Calculated properties

## Au₂Sn (I4/mmm)
DFT (r2SCAN) results
formation energy: -0.04 eV/atom

## Al₂TeS₂ (Cc)
vdW-DF-cx results
remark: doubtful: it includes the strain energy of another functional's geometry
formation energy: -0.86 eV/atom

## RbCl2 (I4/mmm)
PET-OMAD-S (machine-learned potential) results
formation energy: -1.38 eV/atom

## Ag₄TiTe₄ (I4̄2m)
hybrid DFT (HSE06) results
formation energy: -0.39 eV/atom

## TlScTe₂ (R3m)
BLYP results
formation energy: -0.98 eV/atom

## Hf₂SSe₃ (Pm)
DFT (r2SCAN) results
remark: doubtful: it includes the strain energy of another functional's geometry
formation energy: -1.62 eV/atom

## Ti₃VNiZn (Imm2)
r2SCAN+rVV10 results
formation energy: -0.16 eV/atom

## CaMg₂NBi (P4/mmm)
DFT (LDA) results
formation energy: -0.88 eV/atom

## KNa2Sb (Fm-3m)
DFT (LDA) results
formation energy: -0.49 eV/atom

## cotunnite-type CaH2 (Pnma)
PET-OMAD-S (machine-learned potential) results
formation energy: -0.62 eV/atom
measured: formation enthalpy -186.2 kJ/mol (298 K)

## TaAuAl (I4mm)
r2SCAN-L results
formation energy: -0.19 eV/atom

## elpasolite Cs₂KScCl₆ (Fm3̄m)
optB88-vdW results
formation energy: -2.44 eV/atom